* gaseous BH2(NHtBu), name: (tert-butylamino)borane: binary-encounter-Bethe (BEB) theory on G0W0 levels//ωB97X-D3(BJ) (remark: not checked against measurements) Maxwellian electron-impact ionization rate coefficient at Te = 2 eV 2.5e-16 m³/s, Maxwellian electron-impact ionization rate coefficient at Te = 3 eV 2.5e-15 m³/s, Maxwellian electron-impact ionization rate coefficient at Te = 5 eV 1.9e-14 m³/s, Maxwellian electron-impact ionization rate coefficient at Te = 10 eV 1.1e-13 m³/s
* gaseous GaBr3(thf), name: tribromo(tetrahydrofuran)gallium: binary-encounter-Bethe (BEB) theory on G0W0 levels//ωB97X-D3(BJ) (remark: not checked against measurements) Maxwellian electron-impact ionization rate coefficient at Te = 2 eV 8e-16 m³/s, Maxwellian electron-impact ionization rate coefficient at Te = 3 eV 6.6e-15 m³/s, Maxwellian electron-impact ionization rate coefficient at Te = 5 eV 4.1e-14 m³/s, Maxwellian electron-impact ionization rate coefficient at Te = 10 eV 2e-13 m³/s
* gaseous SeCl2, name: selenium dichloride: binary-encounter-Bethe (BEB) theory on G0W0 levels//ωB97X-D3(BJ) (remark: not checked against measurements) Maxwellian electron-impact ionization rate coefficient at Te = 2 eV 3.4e-16 m³/s, Maxwellian electron-impact ionization rate coefficient at Te = 3 eV 2.7e-15 m³/s, Maxwellian electron-impact ionization rate coefficient at Te = 5 eV 1.7e-14 m³/s, Maxwellian electron-impact ionization rate coefficient at Te = 10 eV 8.4e-14 m³/s
* gaseous Pt(PMe3), name: (trimethylphosphine)platinum: binary-encounter-Bethe (BEB) theory on G0W0 levels//ωB97X-D3(BJ) (remark: not checked against measurements) Maxwellian electron-impact ionization rate coefficient at Te = 2 eV 2.4e-15 m³/s, Maxwellian electron-impact ionization rate coefficient at Te = 3 eV 1.2e-14 m³/s, Maxwellian electron-impact ionization rate coefficient at Te = 5 eV 5.4e-14 m³/s, Maxwellian electron-impact ionization rate coefficient at Te = 10 eV 2.1e-13 m³/s
* gaseous Nb(OMe)3, name: trimethoxoniobium: binary-encounter-Bethe (BEB) theory on G0W0 levels//ωB97X-D3(BJ) (remark: not checked against measurements) Maxwellian electron-impact ionization rate coefficient at Te = 2 eV 2.6e-15 m³/s, Maxwellian electron-impact ionization rate coefficient at Te = 3 eV 1.1e-14 m³/s, Maxwellian electron-impact ionization rate coefficient at Te = 5 eV 4.3e-14 m³/s, Maxwellian electron-impact ionization rate coefficient at Te = 10 eV 1.7e-13 m³/s
* gaseous GaH2I, name: dihydridoiodogallium: binary-encounter-Bethe (BEB) theory on G0W0 levels//ωB97X-D3(BJ) (remark: not checked against measurements) Maxwellian electron-impact ionization rate coefficient at Te = 2 eV 4.6e-16 m³/s, Maxwellian electron-impact ionization rate coefficient at Te = 3 eV 3.4e-15 m³/s, Maxwellian electron-impact ionization rate coefficient at Te = 5 eV 1.9e-14 m³/s, Maxwellian electron-impact ionization rate coefficient at Te = 10 eV 8.4e-14 m³/s
* gaseous HfOF2, name: difluorooxohafnium: binary-encounter-Bethe (BEB) theory on G0W0 levels//ωB97X-D3(BJ) (remark: not checked against measurements) Maxwellian electron-impact ionization rate coefficient at Te = 2 eV 1.1e-16 m³/s, Maxwellian electron-impact ionization rate coefficient at Te = 3 eV 1.1e-15 m³/s, Maxwellian electron-impact ionization rate coefficient at Te = 5 eV 8.3e-15 m³/s, Maxwellian electron-impact ionization rate coefficient at Te = 10 eV 4.8e-14 m³/s
* gaseous B(O)H, name: hydridooxoboron: binary-encounter-Bethe (BEB) theory on G0W0 levels//ωB97X-D3(BJ) (remark: not checked against measurements) Maxwellian electron-impact ionization rate coefficient at Te = 2 eV 2.1e-17 m³/s, Maxwellian electron-impact ionization rate coefficient at Te = 3 eV 2.9e-16 m³/s, Maxwellian electron-impact ionization rate coefficient at Te = 5 eV 2.8e-15 m³/s, Maxwellian electron-impact ionization rate coefficient at Te = 10 eV 1.9e-14 m³/s
* gaseous Ge(NH2)3, name: triamidogermanium: binary-encounter-Bethe (BEB) theory on G0W0 levels//ωB97X-D3(BJ) (remark: not checked against measurements) Maxwellian electron-impact ionization rate coefficient at Te = 2 eV 6.2e-16 m³/s, Maxwellian electron-impact ionization rate coefficient at Te = 3 eV 3.9e-15 m³/s, Maxwellian electron-impact ionization rate coefficient at Te = 5 eV 2.1e-14 m³/s, Maxwellian electron-impact ionization rate coefficient at Te = 10 eV 9.5e-14 m³/s
* gaseous WSCl, name: chlorosulfidotungsten: binary-encounter-Bethe (BEB) theory on G0W0 levels//ωB97X-D3(BJ) (remark: not checked against measurements) Maxwellian electron-impact ionization rate coefficient at Te = 2 eV 5.6e-16 m³/s, Maxwellian electron-impact ionization rate coefficient at Te = 3 eV 4.2e-15 m³/s, Maxwellian electron-impact ionization rate coefficient at Te = 5 eV 2.4e-14 m³/s, Maxwellian electron-impact ionization rate coefficient at Te = 10 eV 1.1e-13 m³/s
* gaseous LaCl2(SH), name: dichloro(sulfanyl)lanthanum: binary-encounter-Bethe (BEB) theory on G0W0 levels//ωB97X-D3(BJ) (remark: not checked against measurements) Maxwellian electron-impact ionization rate coefficient at Te = 2 eV 5.8e-16 m³/s, Maxwellian electron-impact ionization rate coefficient at Te = 3 eV 4.7e-15 m³/s, Maxwellian electron-impact ionization rate coefficient at Te = 5 eV 2.9e-14 m³/s, Maxwellian electron-impact ionization rate coefficient at Te = 10 eV 1.4e-13 m³/s
* gaseous InH2F, name: fluorodihydridoindium: binary-encounter-Bethe (BEB) theory on G0W0 levels//ωB97X-D3(BJ) (remark: not checked against measurements) Maxwellian electron-impact ionization rate coefficient at Te = 2 eV 7.5e-17 m³/s, Maxwellian electron-impact ionization rate coefficient at Te = 3 eV 7.8e-16 m³/s, Maxwellian electron-impact ionization rate coefficient at Te = 5 eV 6e-15 m³/s, Maxwellian electron-impact ionization rate coefficient at Te = 10 eV 3.5e-14 m³/s